Compound & Space group & Case & Functional & Remark & Result \\
\hline
HfPdGe & P63mc & arsenic incorporated on the germanium sublattice (AsGe), 1 of 12 replaced & HSE & - & electronic DOS in a window of about ±0.4 eV centered on the Fermi energy 0.227 states/eV per atom \\
Pd7Au2 & P-31m & neutral antisite palladium on the gold sublattice (PdAu), 27-atom host supercell & vdW-DF3-opt2 & - & electronic DOS in a window of about ±0.4 eV centered on the Fermi energy 1.536 states/eV per atom \\
W2MoCo3(110) surface & Pmm2 & thickness t = 8.5 Å & HSE & - & electronic DOS in a window of about ±0.2 eV centered on the Fermi energy 0.766 states/eV per atom \\
Bi4SnSiO10 & Cm & - & r²SCAN & - & ρ_calc 7.874 g/cm³; mean nearest-neighbour distance 1.953 angstrom; length of lattice vector a 5.533 angstrom; lattice constant b 15.98 angstrom; lattice constant c 5.451 angstrom; cell angle beta (conventional cell) 91.21 ° \\
RuRhAl2(110) surface & Fm-3m & thickness t = 8.4 Å & MVS & - & electronic DOS in a window of about ±0.2 eV centered on the Fermi energy 0.480 states/eV per atom \\
KHI2(100) surface & I4/mcm & thickness t = 7.9 Å & GGA-PBEsol & - & E_surf 0.1 J/m^2 \\
LaYCu4O8 & I-4 & - & PBEsol+DMFT & - & calculated energy gap 0.0 eV \\
HfZr2TiO8 & C2/m & nitrogen incorporated on the oxygen sublattice (NO) (next to 1 Hf and 2 Zr), 1 of 24 replaced & r2SCAN+D3(BJ)-ATM & - & total spin magnetic moment of the cell 1 μB; largest atomic spin magnetic moment 0.679 μB \\
kotulskite (PdTe) & P63/mmc & Cl substituting for Te, 1 in 16 & r2SCAN+rVV10 & - & electronic DOS in a window of about ±0.4 eV centered on the Fermi energy 0.515 states/eV per atom \\
LaZn2In & Pmma & - & WC & - & electronic DOS in a window of about ±0.4 eV centered on the Fermi energy 0.488 states/eV per atom \\
ScS & P63/mmc & - & DFT-LDA & - & electronic DOS in a window of about ±0.2 eV centered on the Fermi energy 0.608 states/eV per atom; mean carrier speed at the Fermi energy 3.926 10⁵ m/s \\
V5GaAl2 & I4/mmm & (100) surface, 5.5 Å film & PET-OMat-S (machine-learned potential) & - & E_surf 1.9 J/m^2 \\
GdMnGe2O7 & Cmme & neutral Gd-on-Mn antisite, 44-atom cell, from the pure elements & HSE & doubtful: it includes the strain energy of another functional's geometry & formation energy -3.0 eV \\
Sr2PdCuAs4 & - & thin film exposing the (110) face, thickness ≈ 8 Å, indices referred to the ordered cell & GGA-PBEsol & - & length of lattice vector a 6.360 angstrom; lattice constant b 16.62 angstrom; mean nearest-neighbour distance 2.582 angstrom; distance between the outermost atomic planes 6.588 angstrom \\
Pt8Ge(001) surface & I4/mmm & thickness t = 7.9 Å & GGA-PBEsol & - & E_surf 2.0 J/m^2 \\
YNi2SiP & I4mm & - & MS-B86bl & - & electronic DOS in a window of about ±0.2 eV centered on the Fermi energy 0.404 states/eV per atom \\
MgCd3Te4 & Cm & Ga substituting for Cd (site 2 of 3), 1 in 12 & PBE0 & - & calculated HOMO-LUMO gap 0.000 eV \\
CrPd8 & I4/mmm & (100) surface, 8.2 Å film & r²SCAN & not the ground state & calculated energy gap 0.0 eV \\
SrAuZnGa2 & I-4m2 & neutral vacancy on the gallium sublattice (VGa), 25-atom simulation cell, with respect to the elemental phases & BEEF-vdW & doubtful: it includes the strain energy of another functional's geometry & formation energy 0.6 eV \\
FeIrGa & P-62m & (10-10) surface, 16.4 Å film & r²SCAN & - & magnetization M 1.2 μ_B/atom \\
Np2Ni2In(100) surface & P4/mbm & thickness t = 3.5 Å & r²SCAN & not the ground state & E_vac − EF 2.7 eV \\
Ge3SeS2 & Ima2 & - & DFT-LDA & - & electronic DOS in a window of about ±0.4 eV centered on the Fermi energy 0.095 states/eV per atom \\
TiCu4ZnAl2 & P4/mmm & neutral vacancy on the aluminum sublattice (VAl) (next to 8 Cu and 4 Ti), 32-atom simulation cell, with respect to the elemental phases & r2SCAN+D3(BJ)-ATM & doubtful: it includes the strain energy of another functional's geometry & formation energy 2.9 eV \\
MgTaRh2 & P4/mmm & tungsten incorporated on the tantalum sublattice (WTa), 1 of 8 replaced & GGA-PBEsol & - & length of lattice vector a 3.004 angstrom; lattice constant c 6.724 angstrom; mean dopant-site bond length (CN = 8) 2.749 angstrom; atomic volume change ΔΩ/Ω0 -1.038 % \\